Simulation summary

With LAK with a full core hole on r2SCAN geometries, we obtain for an O atom (neighbours Ga at 1.84 Å (which has 4 O), Ga at 1.97 Å (5 O), In at 2.09 Å (6 O)) in amorphous In-Ga-Zn oxide (In:Ga:Zn = 2:3:1) (defect-free, quenched sample 8, 1 eV broadening, energy scale calibrated to ZnO's measured peak) (remark: such values missed their lab check; a learned potential made the glass) an oxygen K-edge XAS onset (0.25 Mb cross-section threshold) of 532.33 eV, a normalized first moment of the O K-edge XAS spectrum over 528–548 eV of 538.41 eV, a photon energy of the 1st of 2 absorption maxima at the oxygen K edge of 534.5 eV and an E_peak (O K-edge XAS, 2nd of 2 peaks) of 539.0 eV.

With r2SCAN with half a core hole, we obtain for the O atom (of those within 4 Å) whose 1s level changes most at an O vacancy (charge 0) in amorphous In-Ga-Zn-O (In:Ga:Zn = 1:1:2) (remark: such values missed their lab check; a learned potential made the glass; some sites may ionize in a larger cell; some sites aren't minima in HSE06; some sites include a lasting rearrangement of the glass) a mean O K-edge NEXAFS onset of the 3 sites having 1 In, 1 Ga and 1 Zn as bonded neighbours (threshold of 0.25 Mb, spectra broadened by 1 eV and calibrated to the experimental peak of ZnO) of 531.59 eV, a mean O K-edge NEXAFS onset of the 7 sites having 1 In, 1 Ga and 2 Zn as bonded neighbours (threshold of 0.25 Mb, spectra broadened by 1 eV and calibrated to the experimental peak of ZnO) of 531.83 eV, a mean O K-edge onset energy of the 3 sites coordinated by 1 In and 3 Zn (at a cross section of 0.25 Mb, 1 eV broadening, aligned to the experimental ZnO peak) of 531.68 eV, a mean O K-edge centroid energy for 32 sites (528–548 eV window, 1 eV broadening, calibrated against the experimental ZnO peak) of 538.72 eV, a centroid energy E_c of the O K-edge X-ray absorption spectrum (integration window 528–548 eV, 1 eV broadening, measured ZnO peak as energy calibrant, smallest value for 32 sites) of 538.15 eV and a highest of 32 site-resolved oxygen K-edge absorption centroids (taken from 528 to 548 eV, spectra broadened by 1 eV and calibrated to the experimental ZnO peak) of 539.39 eV.

Calculations on an O atom (neighbours Ga at 1.83 Å (which has 4 O), Ga at 1.85 Å (5 O), Zn at 1.97 Å (4 O), Ga at 2.31 Å (4 O); 3.03 Å from the defect) at an O vacancy (charge 0; the missing O was bonded to 1 In and 2 Ga; nearest metals Ga at 1.5 Å, Ga at 1.6 Å, In at 2.3 Å, Zn at 2.9 Å and Zn at 2.9 Å) in amorphous In-Ga-Zn-O (In:Ga:Zn = 1:2:1) (broadening width 1 eV, energies corrected to reproduce the experimental peak in ZnO) with r2SCAN with a full core hole (remark: such values missed their lab check; a learned potential made the glass) yield an oxygen K-edge XAS onset (0.25 Mb cross-section threshold) of 533.04 eV, a normalized first moment of the O K-edge XAS spectrum over 528–548 eV of 539.26 eV, a photon energy of the 1st of 2 absorption maxima at the oxygen K edge of 536.4 eV and an E_peak (O K-edge XAS, 2nd of 2 peaks) of 544.0 eV.

With LAK with a full core hole on r2SCAN geometries, we obtain for an O atom (neighbours Ga at 1.89 Å (which has 4 O), Ga at 1.95 Å (5 O), In at 2.11 Å (6 O)) in non-crystalline In-Ga oxide of metal composition In:Ga = 2:1 (defect-free, melt-quenched sample 8, broadened by 1 eV, energy scale aligned to the experimental peak of ZnO) (remark: such values missed their lab check; a learned potential made the glass) an oxygen K-edge XAS onset (0.25 Mb cross-section threshold) of 532.87 eV, a normalized first moment of the O K-edge XAS spectrum over 528–548 eV of 538.51 eV, a photon energy of the 1st of 2 absorption maxima at the oxygen K edge of 535.1 eV and an E_peak (O K-edge XAS, 2nd of 2 peaks) of 546.4 eV.

With r2SCAN with half a core hole, we obtain for an O atom (neighbours Zn at 1.91 Å (which has 4 O), Zn at 1.92 Å (4 O), Zn at 2.10 Å (5 O), In at 2.18 Å (6 O)) in amorphous In-Zn oxide (In:Zn = 1:5) (defect-free, quenched sample 4, 1 eV broadening, energy scale calibrated to ZnO's measured peak) (remark: such values missed their lab check; a learned potential made the glass) an oxygen K-edge XAS onset (0.25 Mb cross-section threshold) of 531.91 eV, a normalized first moment of the O K-edge XAS spectrum over 528–548 eV of 538.74 eV, a photon energy of the 1st of 3 absorption maxima at the oxygen K edge of 535.7 eV, an E_peak (O K-edge XAS, 2nd of 3 peaks) of 539.6 eV and an E_peak (O K-edge absorption, peak 3 of 3) of 542.1 eV.

Calculations on an O atom (neighbours Ga at 1.87 Å (which has 5 O), In at 2.13 Å (6 O), In at 2.20 Å (6 O), In at 2.31 Å (6 O)) in non-crystalline In-Ga oxide of metal composition In:Ga = 1:1 (defect-free, melt-quenched sample 7, broadened by 1 eV, energy scale aligned to the experimental peak of ZnO) with r2SCAN with half a core hole (remark: such values missed their lab check; a learned potential made the glass) yield an oxygen K-edge XAS onset (0.25 Mb cross-section threshold) of 532.09 eV, a normalized first moment of the O K-edge XAS spectrum over 528–548 eV of 539.01 eV, a photon energy of the 1st of 3 absorption maxima at the oxygen K edge of 534.0 eV, an E_peak (O K-edge XAS, 2nd of 3 peaks) of 537.5 eV and an E_peak (O K-edge absorption, peak 3 of 3) of 540.1 eV.

With r2SCAN with half a core hole, we obtain for an O atom (neighbours Zn at 1.95 Å (which has 4 O), Zn at 1.96 Å (4 O), In at 2.10 Å (5 O), Zn at 2.14 Å (4 O)) in non-crystalline In-Zn oxide of metal composition In:Zn = 1:3 (defect-free, melt-quenched sample 6, broadened by 1 eV, energy scale aligned to the experimental peak of ZnO) (remark: such values missed their lab check; a learned potential made the glass) an oxygen K-edge XAS onset (0.25 Mb cross-section threshold) of 531.53 eV, a normalized first moment of the O K-edge XAS spectrum over 528–548 eV of 538.68 eV, a photon energy of the 1st of 2 absorption maxima at the oxygen K edge of 536.7 eV and an E_peak (O K-edge XAS, 2nd of 2 peaks) of 539.4 eV.

With LAK with a full core hole on r2SCAN geometries, we obtain for an O atom (neighbours Ga at 1.83 Å (which has 5 O), Ga at 1.90 Å (5 O), In at 2.23 Å (6 O)) in non-crystalline In-Ga oxide of metal composition In:Ga = 1:2 (defect-free, melt-quenched sample 8, broadened by 1 eV, energy scale aligned to the experimental peak of ZnO) (remark: such values missed their lab check; a learned potential made the glass) an oxygen K-edge XAS onset (0.25 Mb cross-section threshold) of 532.56 eV, a normalized first moment of the O K-edge XAS spectrum over 528–548 eV of 538.70 eV, a photon energy of the 1st of 3 absorption maxima at the oxygen K edge of 534.4 eV, an E_peak (O K-edge XAS, 2nd of 3 peaks) of 536.4 eV and an E_peak (O K-edge absorption, peak 3 of 3) of 539.3 eV.

Calculations on an O atom (of a hydroxyl; neighbours Ga at 1.88 Å (which has 5 O), Ga at 1.88 Å (4 O); H at 0.971 Å; 0.97 Å from the defect) at interstitial H (charge +1; as a hydroxyl; nearest metals Ga at 2.4 Å, Ga at 2.5 Å, Ga at 2.7 Å, Ga at 2.7 Å and In at 3.5 Å) in non-crystalline In-Ga oxide of metal composition In:Ga = 1:5 (broadening width 1 eV, energies corrected to reproduce the experimental peak in ZnO) with LAK with a full core hole on r2SCAN geometries (remark: such values missed their lab check; a learned potential made the glass; includes a lasting rearrangement of the glass) yield an oxygen K-edge XAS onset (0.25 Mb cross-section threshold) of 534.87 eV, a normalized first moment of the O K-edge XAS spectrum over 528–548 eV of 539.65 eV and an energy of the absorption maximum in the single-peaked O K-edge spectrum of 538.3 eV.

Calculations on an O atom (neighbours Ga at 1.83 Å (which has 4 O), Zn at 1.95 Å (4 O), Zn at 2.04 Å (4 O), Zn at 2.10 Å (5 O)) in non-crystalline Ga-Zn oxide of metal composition Ga:Zn = 1:5 (defect-free, melt-quenched sample 2, broadened by 1 eV, energy scale aligned to the experimental peak of ZnO) with r2SCAN with a full core hole (remark: such values missed their lab check; a learned potential made the glass) yield an oxygen K-edge XAS onset (0.25 Mb cross-section threshold) of 532.41 eV, a normalized first moment of the O K-edge XAS spectrum over 528–548 eV of 539.03 eV, a photon energy of the 1st of 4 absorption maxima at the oxygen K edge of 535.1 eV, an E_peak (O K-edge XAS, 2nd of 4 peaks) of 537.2 eV, an E_peak (O K-edge absorption, peak 3 of 4) of 542.5 eV and an E_peak (O K-edge XAS, peak 4 of 4) of 546.1 eV.

With r2SCAN with half a core hole, we obtain for an O atom (neighbours Ga at 1.86 Å (which has 3 O), In at 2.12 Å (5 O), In at 2.19 Å (5 O); 3.13 Å from the defect) at an O vacancy (charge 0; the missing O was bonded to 1 In, 1 Ga and 2 Zn; nearest metals Ga at 1.5 Å, In at 1.9 Å, Zn at 2.4 Å, Zn at 2.5 Å and Zn at 3.6 Å) in low-density non-crystalline InGaZnO4 (mass density 5.24 g/cm³) (broadening width 1 eV, energies corrected to reproduce the experimental peak in ZnO) (remark: such values missed their lab check; a learned potential made the glass) an oxygen K-edge XAS onset (0.25 Mb cross-section threshold) of 531.03 eV, a normalized first moment of the O K-edge XAS spectrum over 528–548 eV of 538.32 eV, a photon energy of the 1st of 4 absorption maxima at the oxygen K edge of 533.4 eV, an E_peak (O K-edge XAS, 2nd of 4 peaks) of 535.4 eV, an E_peak (O K-edge absorption, peak 3 of 4) of 537.3 eV and an E_peak (O K-edge XAS, peak 4 of 4) of 541.0 eV.

Calculations on an O atom (neighbours Ga at 1.80 Å (which has 4 O), Ga at 1.85 Å (4 O), Ga at 1.93 Å (5 O)) in amorphous In-Ga-Zn-O (In:Ga:Zn = 1:4:1) (defect-free, melt-quenched sample 7, broadened by 1 eV, energy scale aligned to the experimental peak of ZnO) with r2SCAN with half a core hole (remark: such values missed their lab check; a learned potential made the glass) yield an oxygen K-edge XAS onset (0.25 Mb cross-section threshold) of 533.54 eV, a normalized first moment of the O K-edge XAS spectrum over 528–548 eV of 539.42 eV, a photon energy of the 1st of 3 absorption maxima at the oxygen K edge of 536.9 eV, an E_peak (O K-edge XAS, 2nd of 3 peaks) of 540.5 eV and an E_peak (O K-edge absorption, peak 3 of 3) of 543.6 eV.